First-principles data

compound; space group; system; method; remark; formation energy E_f [eV]
Zr4NbN4; I4/m; neutral Zr interstitial, 36-atom cell, from the pure elements; r2SCAN+rVV10; doubtful: it includes the strain energy of another functional's geometry; 8.33
TiCu₃S₄; P-43m; neutral Cu self-interstitial, 32-atom supercell, elemental reference states; r2SCAN; doubtful: it includes the strain energy of another functional's geometry; -0.54
GaAl₅P₄As₂; Cm; neutral As-site vacancy (next to 2 Al and 2 Ga), 36-atom supercell, elemental reference states; r2SCAN; doubtful; 3.94
Cs₂RbK₂CuSb₂; R-3m; neutral Cs antisite on the K site, 32-atom supercell, elemental reference states; HSE06; doubtful: it includes the strain energy of another functional's geometry; 0.22
HfZr₂TiN₄; C2/m; neutral Ti-site vacancy, 32-atom supercell, elemental reference states; optPBE-vdW; doubtful: it includes the strain energy of another functional's geometry; 2.40
NaBaTa2O6; Cmmm; neutral Ta vacancy, 30-atom cell, from the pure elements; PBEsol; -; 9.28
D019 Co₃Pt; P6₃/mmc; neutral Co-site vacancy, Pt-rich limit, 24-atom supercell; LDA; doubtful: it includes the strain energy of another functional's geometry; 2.13
Ga₂Al₂P₃As; Cmm2; neutral P antisite on the As site, 32-atom supercell, elemental reference states; PBEsol; -; -0.27
Tl₂Cu₂GeTe₄; Fmm2; neutral Ge antisite on the Tl site, 36-atom supercell, elemental reference states; HSE06; doubtful: it includes the strain energy of another functional's geometry; 1.88
La₄Pt; I4/m; neutral O in an interstitial position, 25-atom supercell, elemental reference states; MACE-MPA-0 (machine-learned potential); -; -5.82
Rb₂Li₂ZrTe₄; C2; neutral Te-site vacancy, 36-atom supercell, elemental reference states; TPSS; doubtful: it includes the strain energy of another functional's geometry; 3.61
Ta₂Mo₃; I4/mmm; neutral Mo-site vacancy (14-fold site), Mo-rich limit, 25-atom supercell; SOGGA; doubtful: it includes the strain energy of another functional's geometry; 4.46
Ga₇P₃As₄; Imm2; neutral As-site vacancy (site 1 of 4), 28-atom supercell, elemental reference states; PBEsol; -; 3.00
HfPd₅In₄; P4/mmm; neutral Pd-site vacancy (site 2 of 3), 40-atom supercell, elemental reference states; PBEsol; -; 1.65
CrPd9Cu2; P4/mmm; neutral Pd vacancy (site 3 of 4), 48-atom cell, from the pure elements; MACE-MPA-0 (machine-learned potential); not the ground state; 1.30
NbVW; Imma; neutral W-site vacancy, 36-atom supercell, elemental reference states; r2SCAN; -; 3.77